- pseudomorphic Ti monolayer on Ta(110): DFT-PBEsol (remark: the added element's arrangement is assumed) first moment of the d-projected DOS of top-layer Ti, relative to the Fermi level 1.25 eV
- SiHMe3 adsorbed on Si0.5Ge0.5(100)-(2×1), with one Cl on each dimer atom, molecularly adsorbed at 0.82 per nm²: r2SCAN+rVV10 (remark: not checked against measurements; one random arrangement of the alloy) adsorption energy (negative if bound) -0.27 eV
- a-In–Ga–Zn–O with cation ratio In:Ga:Zn = 2:2:1, O atom (neighbours Ga at 1.87 Å (which has 4 O), Zn at 1.97 Å (4 O), Zn at 2.07 Å (5 O), In at 2.36 Å (6 O)), quenched sample no. 7, free of defects: DFT-r2SCAN (remark: not checked against measurements; a learned potential made the glass) initial-state chemical shift of the O 1s binding energy from its mean in the defect-free film 0.26 eV
- the gas-phase dissociation GaBr3(thf) → GaBr2(thf) + Br, thf: tetrahydrofuran: PBE0-D3(BJ)//ωB97X-D3(BJ) (remark: not checked against measurements) dissociation energy at 0 K 3.78 eV
- pair of neutral V and Os atoms in vacuum, lowest-lying state found, central collision (b = 0), energy in the centre-of-mass frame: scalar-relativistic LDA (remark: not checked against measurements) distance of closest approach at 300 eV 0.839 Å, distance of closest approach at 1000 eV 0.631 Å, distance of closest approach at 3000 eV 0.4537 Å
- alpha-quartz silicon(IV) oxide (space group P3₂21), nitrogen–magnesium defect pair (NO–MgSi), charge 0, spin 1/2, about C1 symmetry, nucleus: O with 2 Si at 1.62 to 1.64 Å, 2.71 Å from the atom with the most spin: DFT-HSE06 smallest-magnitude principal value of the ¹⁷O hyperfine tensor -2.44 MHz, oxygen-17 hyperfine interaction tensor eigenvalue with the middle absolute value -2.96 MHz, principal component of A(¹⁷O) with the largest absolute value -6.50 MHz, core-polarization contribution to the ¹⁷O isotropic hyperfine coupling constant 0.63 MHz
- ZnO with 33.3% cation-site Mg doping in the layered-hexagonal (h-BN-type) phase, layers held planar, εxx = εyy = 0% referred to the wurtzite phase's (0001) plane, one SQS realization, Zn₃₂Mg₁₆O₄₈: r2SCAN+rVV10 cell volume normalised by the number of cation sites 21.25 Å^3, ratio of lattice constants c/a 1.445, mean of the two in-plane normal stresses (positive in tension) -21.8 GPa
- one Cs atom on free-standing monolayer 1H-WS2 with one W vacancy, at the transition state for passing through: r2SCAN+rVV10 distortion energy of the sheet 2.60 eV
- gas-phase reaction SnCl3(NMe2) → SnCl2(NMe2) + Cl: a collision-limit estimate on PBE0-D3(BJ) (remark: not checked against measurements) upper-bound log10 k(p→∞) at 200 °C, with k in s⁻¹ -17.0, upper-bound log10 k(p→∞) at 300 °C, with k in s⁻¹ -11.0, upper-bound log10 k(p→∞) at 400 °C, with k in s⁻¹ -6.7
- *RuO(CH₂CHCHCH₂) → *Ru(CH₂CHCHCH₂) + *O over Ru(0001): RPBE//rev-vdW-DF2 forward activation barrier from the adsorbed reactant 0.25 eV
- interstitial hydrogen near the Al₂O₃/Si(001) heterointerface, 0.2 Å into the Si from interface 2, the lower (001) face of Si against Al2O3, bonded to 1 O at charge +1, bonded to 1 Si at charge -1: DFT-HSE06 (remark: one site in one model) integrated spin density in charge state -1 0.00 Bohr magnetons, shortest bond distance from the H atom, to a neighbouring Si, charge state -1 1.488 Å, q_IAO(H), charge state -1 -0.17 e
- one Zr atom on a free-standing 1H-MoSe₂ monolayer with a top-bottom Se vacancy pair at the closest possible separation: r2SCAN+rVV10 (remark: this method missed its lab check) E_ads at the most favorable site, referenced to the isolated atom, positive for binding 6.08 eV, ETS − E_free atom for penetration through the sheet -3.74 eV, energy at the most stable site relative to bulk Zr -0.12 eV, energy of the penetration transition state referenced to bulk Zr 2.22 eV, most favorable site energy, adatom on the perfect sheet as reference -3.70 eV, energy at the top of the pass-through path measured from the adatom state on the pristine monolayer -1.36 eV